| compound | symmetry | case | theory | result |
|---|---|---|---|---|
| orthorhombic AsNbPTa | Imm2 | (010) slab, 10.3 Å slab | GGA-PBE | average nearest-neighbor distance 2.534 angstrom; slab thickness d between the centres of the outermost atoms 8.901 angstrom; smallest interatomic separation 2.478 angstrom |
| Heusler Ru2TiSn | Fm-3m | (110) surface, 8.8 Å film | r²SCAN | average nearest-neighbor distance 2.590 angstrom; slab thickness d between the centres of the outermost atoms 7.154 angstrom; smallest interatomic separation 2.537 angstrom |
| hexagonal close-packed Al | - | (11-20) slab, 15.8 Å slab | GGA-PBE | average nearest-neighbor distance 2.797 angstrom; slab thickness d between the centres of the outermost atoms 14.11 angstrom; smallest interatomic separation 2.757 angstrom |
| tetragonal Hg3S2Se | I-4m2 | (100) slab, 6.3 Å slab | GGA-PBEsol | average nearest-neighbor distance 2.518 angstrom; slab thickness d between the centres of the outermost atoms 4.704 angstrom; smallest interatomic separation 2.471 angstrom |
| Nb3NiZn | I4mm | (110) surface, 4.7 Å film | GGA-PBE | average nearest-neighbor distance 2.557 angstrom; slab thickness d between the centres of the outermost atoms 2.821 angstrom; smallest interatomic separation 2.461 angstrom |
| orthorhombic NbW | Cmmm | (100) slab, 6.5 Å slab | GGA-PBE | average nearest-neighbor distance 2.663 angstrom; slab thickness d between the centres of the outermost atoms 4.788 angstrom; smallest interatomic separation 2.627 angstrom |
| B1 CdO | - | (110) slab, 20.3 Å slab | GGA-PBE | average nearest-neighbor distance 2.340 angstrom; slab thickness d between the centres of the outermost atoms 18.34 angstrom; smallest interatomic separation 2.270 angstrom |
| Ge2BiSbTe5 | Cm | (010) surface, 9.1 Å film | GGA-PBEsol | average nearest-neighbor distance 2.824 angstrom; slab thickness d between the centres of the outermost atoms 6.553 angstrom; smallest interatomic separation 2.704 angstrom |
| alumotantite (AlO4Ta) | - | (010) slab, 11.3 Å slab | GGA-PBEsol | average nearest-neighbor distance 1.838 angstrom; slab thickness d between the centres of the outermost atoms 10.07 angstrom; smallest interatomic separation 1.772 angstrom |
| rhombohedral Al5As3P2 | R3m | (11-20) slab, 5.9 Å slab | r²SCAN | average nearest-neighbor distance 2.383 angstrom; slab thickness d between the centres of the outermost atoms 4.472 angstrom; smallest interatomic separation 2.311 angstrom |
| 4H-S2Sn | - | isolated sheet, 1 layer thick | PBE+D3(BJ) | average nearest-neighbor distance 2.584 angstrom; thickness between the outermost atoms 2.968 angstrom; unit-cell edge length a 3.664 angstrom |
| SnSiO4 | C2221 | (110) surface, 5.1 Å film | GGA-PBEsol | average nearest-neighbor distance 1.709 angstrom; slab thickness d between the centres of the outermost atoms 2.930 angstrom; smallest interatomic separation 1.617 angstrom |
| tetragonal Bi2Th | P4/nmm | (100) slab, 9.0 Å slab | r²SCAN | average nearest-neighbor distance 3.207 angstrom; slab thickness d between the centres of the outermost atoms 7.838 angstrom; smallest interatomic separation 3.142 angstrom |
| β-Cu2HgI4 | I-42m | (101) surface, 5.6 Å film | GGA-PBE | average nearest-neighbor distance 2.586 angstrom; slab thickness d between the centres of the outermost atoms 4.465 angstrom; smallest interatomic separation 2.540 angstrom |
| rhombohedral S4SeZn5 | R3m | (11-20) slab, 5.8 Å slab | GGA-PBE | average nearest-neighbor distance 2.314 angstrom; slab thickness d between the centres of the outermost atoms 4.427 angstrom; smallest interatomic separation 2.275 angstrom |
| CuSe | P4/nmm | sheet, 2 layers | PBE+D3(BJ) | average nearest-neighbor distance 2.427 angstrom; thickness between the outermost atoms 8.511 angstrom; average interlayer spacing 5.338 angstrom |
| sinoite (N2OSi2) | - | (010) slab, 5.5 Å slab | GGA-PBEsol | average nearest-neighbor distance 1.634 angstrom; slab thickness d between the centres of the outermost atoms 4.231 angstrom; smallest interatomic separation 1.611 angstrom |
| AgPS3 | C2/m | (110) surface, 22.6 Å film | GGA-PBE | average nearest-neighbor distance 2.148 angstrom; slab thickness d between the centres of the outermost atoms 20.52 angstrom; smallest interatomic separation 1.989 angstrom |
| orthorhombic LiP5 | Pna21 | (100) slab, 5.2 Å slab | GGA-PBE | average nearest-neighbor distance 2.269 angstrom; slab thickness d between the centres of the outermost atoms 3.793 angstrom; smallest interatomic separation 2.202 angstrom |
| SZn | - | thin (10-10)-oriented layer, thickness ≈ 10 Å, O substituted for the outermost S | GGA-PBEsol | average nearest-neighbor distance 2.110 angstrom; thickness between the outermost atoms 6.475 angstrom; nearest-neighbor distance between a substituted site and the rest of the film 1.858 angstrom |
| galena (PbS) | - | (110) slab, 8.3 Å slab | GGA-PBEsol | average nearest-neighbor distance 2.722 angstrom; slab thickness d between the centres of the outermost atoms 6.309 angstrom; smallest interatomic separation 2.718 angstrom |
| MnC2O6 | P21/c | sheet, 1 layer | PBE+D3(BJ) | average nearest-neighbor distance 1.361 angstrom; thickness between the outermost atoms 2.633 angstrom; unit-cell edge length a 6.791 angstrom; unit cell dimension b 7.734 angstrom |
| orthorhombic Mo2Si10W3 | Fmmm | (010) slab, 7.9 Å slab | GGA-PBE | average nearest-neighbor distance 2.547 angstrom; slab thickness d between the centres of the outermost atoms 6.362 angstrom; smallest interatomic separation 2.531 angstrom |
| rhombohedral C2NbSi | R3m | (11-20) slab, 6.4 Å slab | GGA-PBE | average nearest-neighbor distance 1.898 angstrom; slab thickness d between the centres of the outermost atoms 4.856 angstrom; smallest interatomic separation 1.811 angstrom |